DFT results

According to GGA-PBE, a freestanding sheet of CoSb2Te4 (strained +0.75% along both in-plane axes) (remark: doubtful) has a near-Fermi-level density of states (DOS, window half-width ≈ 0.2 eV) of 0.467 states/eV per atom. According to MACE-MPA-0 (machine-learned potential), ScInN2 (P4/mmm) has a lowest ω_opt(Γ) (< 0 if imaginary) of 145.5 cm^-1. According to DFT-LDA, rock-salt VN has a near-Fermi-level density of states (DOS, window half-width ≈ 0.2 eV) of 0.833 states/eV per atom and an average v_F of 4.305 10⁵ m/s. According to GGA-PBEsol, Ru3RhN (Pm-3m) has a V/N of 12.3 Å³ per atom. At the PBE0@PBE level, gamma-Ge3N4 (Fd-3m) (P = 6 GPa) shows a theoretical minimum direct band gap of 4.218 eV. According to DFT-LDA, paraguanajuatite (Bi2Se3) ((0001) in-plane biaxial strain of +1.6%) has a theoretical bandgap of 0.00 eV. Experimentally, unstrained Bi2Se3 (tetradymite type, R-3m) has a band gap of 0.28 eV. At the HSE06@PBE level, a freestanding sheet of GeS (+1.5% uniaxial strain along the shortest lattice vector, other dimensions fixed) shows a theoretical minimum direct band gap of 2.693 eV. At the PBE+D3(BJ) level, ZnSnCd2O4 (Amm2) shows a static k value of 31.6. According to GGA-PBE, Ti6CN5 (P2/m) ((001) in-plane biaxial strain of +0.8%) has a theoretical bandgap of 0.00 eV. At the GGA-PBEsol level, HgZn3Se2Te2 (Pmm2) (+1.5% uniaxial strain along [100]) shows a cell length a of 4.274 Å, a b of 4.231 Å, a unit-cell parameter c of 11.86 Å, a density ρ of 6.272 g/cm^3, an average nearest-neighbor distance ⟨d_NN⟩ of 2.544 Å and a shortest Zn–X distance (X in the first shell) of 2.490 Å. According to GGA-PBE, InCuAu (P3m1) has a near-Fermi-level density of states (DOS, window half-width ≈ 0.2 eV) of 0.321 states/eV per atom and an average v_F of 9.947 10⁵ m/s. According to GLLB-SC, Al2GaN2P (P21) (+3% [100] uniaxial strain, lateral dimensions fixed) has an electron effective mass m* of 0.26 m₀.